According to GW (G0W0@PBE), MoSeTe (P-3m1, no. 164) (+1% (0001) biaxial strain) (remark: doubtful) has a calculated band gap of 0.71 eV.
According to DFT-PBEsol, AgLiO (P4/mmm, no. 123) has a K0 of 86 GPa.